Simulation summary

We ran r²SCAN, from the optical spectrum on Hf4ZrC5 in I4/m and found that its Drude plasma frequency is 3.58 eV.
When NaBa3O in P6_3/mmc is calculated with DFT-r2SCAN, the volume per atom is 42 Å3/atom.